Calculated properties

outward diffusion of O at the Ru(10-10) surface, the most weakly bound atom of an adsorbed layer of 4.3 O atoms/nm² (3 per cell), with the others left on the surface, from its most stable site up to 2.15 Å deep to that on the surface / rev-vdW-DF2 + harmonic transition-state theory (remark: not checked against measurements; rough, as the saddle is mainly a motion of other atoms; the saddle leads to a state with another adatom moved; almost no barrier, so only a formal rate) / log₁₀(k/s⁻¹) at 200 °C 12.9 / log₁₀(k/s⁻¹) at 300 °C 12.9 / log₁₀(k/s⁻¹) at 400 °C 12.9
amorphous-phase SnO2, reaction Sn-O + H2O → Sn-OH + H-O of one molecule with one Sn-O bond, attack on Sn bonded to 5 O, cleaving one 1.97 Å bond to O that bridges 2 Sn at 142°, site chosen for low product energy / transition-state theory on r²SCAN+rVV10 (remark: not checked against measurements; a learned potential made the glass; other bonds change too; the search is unsure in glasses with a metal; the attacked bond doesn't fully break; no tunnelling or back reaction) / log₁₀ k (k in s⁻¹, from the reactant complex, 400 °C) 10.3 / log10 of the rate in s⁻¹, normalized per bond, at the equilibrium gas loading for 1 bar and 400 °C 7.3 / log₁₀ k (k in s⁻¹, from the reactant complex, 900 °C) 11.4 / log10 of the rate in s⁻¹, normalized per bond, at the equilibrium gas loading for 1 bar and 900 °C 6.1